Calculated properties

compound, space group, theory, density of states at the Fermi level [per eV per atom]
CrRuO4, "I41md, no. 109", r2SCAN+U, 0.065